| Crystal | System | Method | Remark | Result |
|---|---|---|---|---|
| carbon substituted for silicon near the interface of SiO2 with the (11-20) face of 4H-SiC | 6.8 Å into the 4H-SiC from interface 1, at a site bonded to 4 C, Fermi level at the VBM of 4H-SiC, against graphite and Si | DFT-r2SCAN | one site in one model; not checked against measurements | defect formation energy E_f for q = 0 3.87 eV |
| As vacancy near the pseudomorphic Al0.25Ga0.75As/GaAs(001) interface | 3.5 Å into the GaAs from interface 1, at a site bonded to 4 Ga, Fermi level at the VBM of GaAs, against grey As | HISS | one site in one model; not checked against measurements | defect formation energy E_f for q = +3 3.00 eV; defect formation energy E_f for q = +2 3.27 eV; defect formation energy E_f for q = +1 3.34 eV; defect formation energy E_f for q = 0 4.34 eV; defect formation energy E_f for q = -1 5.26 eV |
| B_Si near the SiO2/Si3N4 interface | 0.8 Å into the amorphous SiO2 from interface 2, at a site bonded to 1 N + 3 O, Fermi level at the VBM of amorphous Si3N4, against α-rhombohedral B and Si | DFT-r2SCAN | one site in one model; not checked against measurements | defect formation energy E_f for q = +1 4.58 eV; defect formation energy E_f for q = 0 3.10 eV; defect formation energy E_f for q = -1 3.00 eV |
| Al(N(CH3)3) adsorbed on Rh(111) precovered with 9.9 AlCl per nm² | surface cell area 1.01 nm² | r²SCAN+rVV10//rev-vdW-DF2 | the same calculation in rev-vdW-DF2 missed its lab check on clean surfaces; the surface itself rearranges; the layer rearranges into a higher form than its reference, and a lower one may exist; an adsorbed state may be short-lived; the slab's lower magnetic state isn't used | formation energy w.r.t. Al(s) + CH4(g) + NH3(g) + H2(g) 2.31 eV; weakening of adsorption relative to the clean surface (positive if weaker) 2.30 eV |
| C2H5 adsorbed on a (111) iridium surface already carrying 1.9 ethylcyclopentadienyl ligands per square nanometer | surface cell area 1.61 nm² | optB88-vdW//rev-vdW-DF2 | the same calculation in rev-vdW-DF2 missed its lab check on clean surfaces | formation energy relative to CH4(g) and H2(g) 0.71 eV |
| In on Si's site near the interface of amorphous SiO2 on amorphous InGaZnO4 | 5.8 Å into the amorphous SiO2 from interface 2, at a site bonded to 4 O, Fermi level at the VBM of amorphous InGaZnO4, against tetragonal In and Si | DFT-HSE06 | one site in one model; not converged with the cell's size; a hybrid's energy for a metal is a doubtful reference; not checked against measurements | defect formation energy E_f for q = +2 4.36 eV; defect formation energy E_f for q = +1 5.71 eV |
| CH2CC on Al-terminated NiAl(100) | - | optB88-vdW//rev-vdW-DF2 | the same calculation in rev-vdW-DF2 missed its lab check | formation energy relative to CH4(g) and H2(g) 3.01 eV |
| MoHCp adsorbed on Si-terminated Mo5Si3(110) | - | optB88-vdW//rev-vdW-DF2 | the same calculation in rev-vdW-DF2 missed its lab check | formation energy (reference species: Mo(s), CH4(g), H2(g)) 3.79 eV |
| AlF2 adsorbed on Al/Ru-terminated RuAl(110) | - | r²SCAN+rVV10//rev-vdW-DF2 | the same calculation in rev-vdW-DF2 missed its lab check; the slab's lower magnetic state isn't used | formation energy (reference species: Al(s), HF(g), H2(g)) -4.28 eV |
| Ga on As's site near the interface of HfO2 on GaAs(110) | 1.1 Å into the GaAs from interface 1, the upper (110) face of GaAs against HfO2, at a site bonded to 3 Ga + 1 Hf, Fermi level at the VBM of GaAs, against α-Ga and grey As | DFT-r2SCAN | one site in one model; not converged with the cell's size; not checked against measurements | defect formation energy E_f for q = -1 2.29 eV; defect formation energy E_f for q = -2 3.08 eV |
| SiH2Cl/Mo3Si(110) (Si termination, N(CH3)2 precoverage 3.7 nm⁻²) | surface cell area 1.35 nm² | RPBE//rev-vdW-DF2 | the same calculation in rev-vdW-DF2 missed its lab check on clean surfaces; the layer rearranges into a higher form than its reference, and a lower one may exist; the search may have missed a lower arrangement of the layer | formation energy E_f with respect to gaseous SiH4, HCl and H2 -0.89 eV; weakening of adsorption relative to the clean surface (positive if weaker) 0.46 eV |
| B on Si's site near the interface of pseudomorphic Si0.75Ge0.25 on Si(001) | 2.0 Å into the Si from interface 1, at a site bonded to 4 Si, Fermi level at the VBM of Si0.75Ge0.25, against α-rhombohedral B and Si | DFT-r2SCAN | one site in one model; not checked against measurements | defect formation energy E_f for q = -1 0.71 eV |
| amorphous indium gallium oxide (1:5 In:Ga) with one O replaced by N | mean over 9 sites with 3 Ga around the defect's anion, Fermi level at the conduction band minimum, against ½N2 and ½O2 | DFT-HSE06 | a learned potential made the glass; not checked against measurements, and a related check on crystals missed; a single hole may be bound too weakly | E^f (q = 0) 4.54 eV |
| adsorbed CH2CHC on the Al-terminated ZrAl3(110) slab in the D0₂₃ structure | - | optB88-vdW//rev-vdW-DF2 | the same calculation in rev-vdW-DF2 missed its lab check | formation energy relative to CH4(g) and H2(g) 3.10 eV |
| Cu(P(CH3)3) adsorbed on Al/Cu-terminated θ-CuAl2(101) | - | rev-vdW-DF2 | this method missed its lab check | formation energy w.r.t. Cu(s) + CH4(g) + PH3(g) + H2(g) -0.16 eV |
| CH3C(CH2)NCCHN adsorbed on Co/Si-terminated CoSi2(110) | - | optB88-vdW//rev-vdW-DF2 | the same calculation in rev-vdW-DF2 missed its lab check | formation energy E_f with respect to gaseous CH4, NH3 and H2 5.42 eV |
| CH3O adsorbed on Mo(110) with an Cl precoverage of 8.9 nm⁻² | surface cell area 1.12 nm² | rev-vdW-DF2 | this method missed its lab check on clean surfaces; the layer rearranges into a higher form than its reference, and a lower one may exist | formation energy E_f with respect to gaseous CH4, H2O and H2 0.41 eV; weakening of adsorption relative to the clean surface (positive if weaker) 0.94 eV |
| O atom adsorbed on Ru(10-15) at an O precoverage of 8.9 nm⁻² | surface cell area 1.69 nm² | r²SCAN+rVV10//rev-vdW-DF2 | the same calculation in rev-vdW-DF2 missed its lab check on clean surfaces; the layer rearranges into a lower form than its reference; the search may have missed a lower arrangement of the layer | formation energy relative to H2O(g) and H2(g) 0.27 eV |
| Ti(cyclo[CCHCHCHCHCH]) adsorbed on Si/Ti-terminated C54-TiSi2(131) (axes a < b < c) | - | optB88-vdW//rev-vdW-DF2 | the same calculation in rev-vdW-DF2 missed its lab check | formation energy (reference species: Ti(s), CH4(g), H2(g)) 4.84 eV |
| Ni(cyclo[CCHCHCHCH]) adsorbed on Si-terminated NiSi2(111) precovered with 15.6 Ni per nm² | surface cell area 1.15 nm² | optB88-vdW//rev-vdW-DF2 | the same calculation in rev-vdW-DF2 missed its lab check on clean surfaces | formation energy (reference species: Ni(s), CH4(g), H2(g)) 5.53 eV |
| atomic N adsorbed on Sc/Si-terminated ScSi(010) (axes c < a < b) | - | RPBE//rev-vdW-DF2 | the same calculation in rev-vdW-DF2 missed its lab check; a site beneath the surface is lower | formation energy relative to NH3(g) and H2(g) 0.30 eV |
| F_O in amorphous In-Ga-Zn-O (In:Ga:Zn = 1:3:2) | at an O site with original bond lengths of 1.86 and 1.89 Å (Ga–O) and 2.19 Å (In–O), EF at the CBM, relative to ½F2 and ½O2 | HSE06 (relaxed in HSE06) | a learned potential made the glass; not checked against measurements; one site in one model | E^f (q = +1) -0.25 eV |
| H_i near the HfO2/GaN(0001) interface | 1.3 Å from interface 1 into the amorphous HfO2, Ga-polar (0001) GaN/HfO2, 1 O neighbours in charge state +1, 2 Hf in charge state -1, Fermi level at the valence-band maximum of GaN, referenced to H2 molecules | HISS | one site in one model; not checked against measurements | defect formation energy E_f for q = +1 -3.39 eV |
| H interstitial near the interface of pseudomorphic Al0.5Ga0.5N with GaN(0001) | 2.7 Å into the GaN from interface 1, the Ga face, (0001), of GaN against Al0.5Ga0.5N, bonded to 1 N at charge +1, bonded to 3 Ga at charge -1, Fermi level at the VBM of GaN, against H2 molecules | DFT-r2SCAN | one site in one model; not checked against measurements | defect formation energy E_f for q = +1 -0.09 eV; defect formation energy E_f for q = 0 2.93 eV |
| interstitial O near the SiO2/Si(001) interface under 1.5% biaxial tensile strain | 5.1 Å into the amorphous SiO2 from interface 2, bonded to 1 O + 1 Si at charge 0, bonded to 2 Si at charge -2, Fermi level at the VBM of Si, against O2 molecules | HISS | one site in one model; the defect moves or rebonds away from this site; its depth differs with its charge; not checked against measurements | defect formation energy E_f for q = -1 1.60 eV |
| V_In near the Al2O3/In-terminated InP(001) interface | 1.2 Å into the InP from interface 1, the upper cation-terminated (001) face of InP against Al2O3, at a site bonded to 2 O + 2 P, Fermi level at the VBM of InP, against tetragonal In | HISS | one site in one model; the defect moves or rebonds away from this site; a charge may be bound only by the small cell; a hybrid's energy for a metal is a doubtful reference; not checked against measurements | defect formation energy E_f for q = +3 -0.11 eV; defect formation energy E_f for q = +2 0.79 eV |
| H interstitial near the interface between HfO2 and In-terminated InP(001) | 6.2 Å into the InP from interface 2, the lower cation-terminated (001) face of InP against HfO2, bonded to 1 P at charge +1, bonded to 1 In at charge -1, Fermi level at the VBM of InP, against H2 molecules | DFT-r2SCAN | one site in one model; its depth differs with its charge; not checked against measurements | defect formation energy E_f for q = +1 0.25 eV; defect formation energy E_f for q = -1 2.30 eV |
| As vacancy near the pseudomorphic In0.5Al0.5As/In0.5Ga0.5As(001) interface | 9.5 Å into the In0.5Ga0.5As from interface 2, at a site bonded to 2 Ga + 2 In, Fermi level at the VBM of In0.5Ga0.5As, against grey As | DFT-r2SCAN | one site in one model; the defect moves or rebonds away from this site; not converged with the cell's size; not checked against measurements | defect formation energy E_f for q = -3 4.84 eV |
| atomic N adsorbed on Al/Cu-terminated η2-CuAl(001) (axes b < c < a) | - | r²SCAN+rVV10//rev-vdW-DF2 | the same calculation in rev-vdW-DF2 missed its lab check | formation energy relative to NH3(g) and H2(g) 0.44 eV |
| V_O in amorphous In-La-O (In:La = 5:1 at. ratio) | averaged over sites, EF = CBM, ½O2 reference | HISS | a learned potential made the glass; not checked against measurements; some of its traps are shallow in r2SCAN, and may ionise in a larger cell; at some sites another trap is over 1 eV lower | E^f (q = 0) 4.16 eV |
| interstitial O in amorphous In-Zn oxide (In:Zn = 1:1) | at a site where it rests at charge 0 as a peroxide ion, with O bonded to Zn at 1.99 Å, Zn at 2.16 Å, In at 2.21 Å, and O bonded to Zn at 2.12 Å, Zn at 2.19 Å, In at 2.30 Å, Fermi level at the conduction band minimum, against ½O2 | DFT-r2SCAN | a learned potential made the glass; not checked against measurements, and a related check on crystals missed; one site in one model; includes a lasting rearrangement of the glass | E^f (q = -2) -0.16 eV |
| F on O's site in amorphous In-Ga-Zn oxide (In:Ga:Zn = 2:2:1) | at an O site originally bonded to In at 2.05 Å, In at 2.13 Å, In at 2.16 Å, Fermi level at the conduction band minimum, against ½F2 and ½O2 | HSE06 (relaxed in HSE06) | a learned potential made the glass; not checked against measurements; one site in one model; includes a lasting rearrangement of the glass | E^f (q = -1) -0.39 eV |